Q: What does rev-vdW-DF2 give for Al(dmap)(CH3) adsorbed on Al/Ni-terminated NiAl(110) precovered with 3.2 Al(CH3) per nm² (0.94 nm² cell, dmap: 1-dimethylamino-2-propoxide) (remark: this method missed its lab check on clean surfaces)?
A: The formation energy (against Al(s), CH4(g), H2O(g), NH3(g) and H2(g)) is 1.99 eV and the change in adsorption energy from the clean surface (positive if weaker) is 0.10 eV.

Q: What does HSE06 give for a single N-for-O substitution in an amorphous oxide with cation composition In:Ga:Zn = 3:1:2 (O site with d(O–Zn) = 1.93, 2.22 Å and d(O–In) = 2.17, 2.26 Å in the defect-free cell, εF at CBM, μ = ½E(N₂) and ½E(O₂)) (remark: a learned potential made the glass; not checked against measurements, and a related check on crystals missed; one site in one model; includes a lasting rearrangement of the glass)?
A: The formation energy (charge +1) is 5.20 eV.

Task: estimate the HISS result for an O monovacancy near the interface of ZnO(112̄0) capped with amorphous Al₂O₃ (0.5 Å into the amorphous Al2O3 from interface 1, at a site bonded to 2 Al + 1 Zn, Fermi level at the VBM of ZnO, against O2 molecules) (remark: one site in one model; a lower structure may be missing; not checked against measurements).
Answer: formation energy (charge +2) -2.00 eV

Q: What does HSE06 give for near-interfacial O_i defect in an a-HfO₂/a-InGaZnO₄ stack (depth of 4.5 Å in amorphous InGaZnO₄ from interface 2, 2 O neighbor(s) in charge state +2, 1 In and 2 Zn neighbor(s) in charge state -2, EF = E_VBM of a-InGaZnO₄, referenced to molecular O₂) (remark: one site in one model; not converged with the cell's size; not checked against measurements)?
A: The formation energy (charge +2) is -0.60 eV and the formation energy (charge +1) is 0.02 eV.

Task: estimate the optB88-vdW//rev-vdW-DF2 result for IrCl on Al/Ir-terminated IrAl(110) with 6.8 preadsorbed Al(CH₃) per nm² (simulation cell of 1.02 nm² in the surface plane) (remark: the same calculation in rev-vdW-DF2 missed its lab check on clean surfaces).
Answer: formation energy (against Ir(s), HCl(g) and H2(g)) -1.95 eV and change in adsorption energy from the clean surface (positive if weaker) -1.91 eV

Q: What does HSE06 give for K_i in the interfacial region of Si₄O₅N₂ on Si(001) (0.3 Å into the Si from interface 2, bonded to 1 H + 2 N + 6 O at charge +1, bonded to 1 H + 2 N + 2 O + 2 Si at charge -1, Fermi level at the VBM of Si, against bcc K) (remark: one site in one model; includes a wider rearrangement of the stack; a hybrid's energy for a metal is a doubtful reference; not checked against measurements)?
A: The formation energy (charge 0) is 3.24 eV and the formation energy (charge -1) is 4.33 eV.

Task: estimate the rev-vdW-DF2 result for Ni(NO)/NiSi(010) (Ni/Si-terminated, axis convention b < a < c) (remark: this method missed its lab check).
Answer: formation energy (against Ni(s), NH3(g), H2O(g) and H2(g)) 1.68 eV

Q: What does optB88-vdW//rev-vdW-DF2 give for CH₃O on Rh(211) with 2.8 preadsorbed CH₂CHCH₂ per nm² (simulation cell of 1.07 nm² in the surface plane) (remark: the same calculation in rev-vdW-DF2 missed its lab check on clean surfaces)?
A: The formation energy (against CH4(g), H2O(g) and H2(g)) is 0.60 eV and the change in adsorption energy from the clean surface (positive if weaker) is 0.29 eV.

Task: estimate the rev-vdW-DF2 result for H adatom on Ir(111) already carrying 5.0 CH₃C species/nm² (simulation cell of 1.61 nm² in the surface plane) (remark: this method missed its lab check on clean surfaces).
Answer: formation energy (against H2(g)) -0.45 eV

Q: What does HSE06 give for interstitial H near the interface of Si3N4 on Si(001) (0.4 Å into the amorphous Si3N4 from interface 1, bonded to 1 N at charge +1, bonded to 1 Si at charge -1, Fermi level at the VBM of Si, against H2 molecules) (remark: one site in one model; not checked against measurements)?
A: The formation energy (charge -1) is 1.68 eV.

Task: estimate the HISS result for N on O's site near the interface of amorphous Al2O3 on amorphous InGa3Zn2O8 (1.8 Å into the amorphous Al2O3 from interface 1, at a site bonded to 2 Al + 1 Ga, Fermi level at the VBM of amorphous InGa3Zn2O8, against N2 molecules and O2 molecules) (remark: one site in one model; not checked against measurements).
Answer: formation energy (charge +1) 2.52 eV, formation energy (charge 0) 4.86 eV and formation energy (charge -1) 8.07 eV

Task: estimate the RPBE//rev-vdW-DF2 result for H on tetragonal WSi₂(112), Si-terminated and precovered with 7.2 H adatoms/nm² (simulation cell of 1.24 nm² in the surface plane) (remark: the same calculation in rev-vdW-DF2 missed its lab check on clean surfaces; the layer rearranges into a higher form than its reference, and a lower one may exist).
Answer: formation energy (against H2(g)) -0.24 eV and change in adsorption energy from the clean surface (positive if weaker) 0.28 eV

Task: estimate the HISS result for HfO₂/GaN(0001) interface with a nearby nitrogen vacancy (1.5 Å into the GaN from interface 1, the Ga face, (0001), of GaN against HfO2, at a site bonded to 4 Ga, Fermi level at the VBM of GaN, against N2 molecules) (remark: one site in one model; the defect moves or rebonds away from this site; includes a wider rearrangement of the stack; not converged with the cell's size; not checked against measurements).
Answer: formation energy (charge +3) -4.87 eV

Q: What does HISS give for O interstitial in an amorphous In-Zn mixed oxide (In:Zn = 2:1 by moles of metal) (at a site where it rests at charge 0 as a peroxide ion, with O bonded to In at 2.16 Å, In at 2.36 Å, In at 2.43 Å, In at 2.57 Å, and O bonded to In at 2.20 Å, In at 2.31 Å, Fermi level at the conduction band minimum, against ½O2) (remark: a learned potential made the glass; not checked against measurements, and a related check on crystals missed; one site in one model; includes a lasting rearrangement of the glass)?
A: The formation energy (charge 0) is 0.85 eV.

Task: estimate the rev-vdW-DF2 result for SiH₃SiH₂SiH₂ adsorbed on Ru/Si-terminated CsCl-type RuSi(110) precovered with 14.4 Si per nm² (simulation cell of 0.97 nm² in the surface plane) (remark: this method missed its lab check on clean surfaces; the surface itself rearranges).
Answer: formation energy (against SiH4(g) and H2(g)) -0.57 eV

Q: What does r²SCAN+rVV10//rev-vdW-DF2 give for Zr(CH3O)(MeCp)2(CH2) adsorbed on Al-terminated D023-ZrAl3(110) (remark: the same calculation in rev-vdW-DF2 missed its lab check)?
A: The formation energy (against Zr(s), CH4(g), H2O(g) and H2(g)) is 10.83 eV.

Q: What does HISS give for a vacant arsenic site near the boundary between the Al₂O₃ overlayer and gallium-terminated GaAs(001) (1.7 Å into the GaAs from interface 1, the upper cation-terminated (001) face of GaAs against Al2O3, at a site bonded to 4 Ga, Fermi level at the VBM of GaAs, against grey As) (remark: one site in one model; the defect moves or rebonds away from this site; includes a wider rearrangement of the stack; not checked against measurements)?
A: The formation energy (charge 0) is 3.49 eV.

Q: What does rev-vdW-DF2 give for CH₂CH₂I on F/Mo(110) at an F precoverage of 10.7 atoms/nm² (simulation cell of 1.12 nm² in the surface plane) (remark: this method missed its lab check on clean surfaces; the layer rearranges into a higher form than its reference, and a lower one may exist; an adsorbed state may be short-lived; the layer has a lower arrangement that the search missed)?
A: The formation energy (against CH4(g), HI(g) and H2(g)) is 0.70 eV.

Task: estimate the HISS result for a Ge vacancy near the interface of SiO2 on Si0.5Ge0.5(001) strained to Si (6.4 Å into the Si0.5Ge0.5 from interface 1, at a site bonded to 2 Ge + 2 Si, Fermi level at the VBM of Si0.5Ge0.5, against Ge) (remark: one site in one model; not checked against measurements).
Answer: formation energy (charge -3) 6.52 eV

Q: What does HISS give for O-site F in amorphous Ga-Zn mixed oxide ([Ga]:[Zn] = 1:1) (mean over sites, Fermi level at the conduction band minimum, against ½F₂ and ½O₂) (remark: a learned potential made the glass; not checked against measurements)?
A: The formation energy (charge +1) is 0.33 eV.

Task: estimate the optB88-vdW//rev-vdW-DF2 result for HCOO* on Ru(0001) bearing 3.1 pre-adsorbed N,N′-dimethylacetamidinate (Me-amd) ligands per nm² (1.59 nm² cell, Me-amd: N,N'-dimethylacetamidinate) (remark: the same calculation in rev-vdW-DF2 missed its lab check on clean surfaces).
Answer: formation energy (against H2O(g), CH4(g) and H2(g)) 0.90 eV

Q: What does HSE06 give for interstitial O near the interface of HfSiO4 on Si(001) (0.8 Å into the amorphous HfSiO4 from interface 2, the lower (001) face of Si against HfSiO4, bonded to 2 Hf at charge 0, bonded to 1 Hf + 1 Si at charge -2, Fermi level at the VBM of Si, against O2 molecules) (remark: one site in one model; the defect moves or rebonds away from this site; its depth differs with its charge; not checked against measurements)?
A: The formation energy (charge -2) is -1.36 eV.

Task: estimate the HSE06 result for the H interstitial near the interfaces of a ZrO₂/SiO₂/Si(001) gate stack (6.5 Å into the Si from interface 1, the upper (001) face of Si against SiO2, bonded to 2 Si at charge +1, bonded to 1 Si at charge -1, Fermi level at the VBM of Si, against H2 molecules) (remark: one site in one model; its depth differs with its charge; not checked against measurements).
Answer: formation energy (charge -1) 2.41 eV

Task: estimate the r²SCAN+rVV10//rev-vdW-DF2 result for Rh(C2H4)2 adsorbed on Al/Rh-terminated RhAl(110) precovered with 4.0 Al(CH3) per nm² (1.01 nm² cell) (remark: the same calculation in rev-vdW-DF2 missed its lab check on clean surfaces; an adsorbed state may be short-lived).
Answer: formation energy (against Rh(s), CH4(g) and H2(g)) 3.44 eV and change in adsorption energy from the clean surface (positive if weaker) 0.00 eV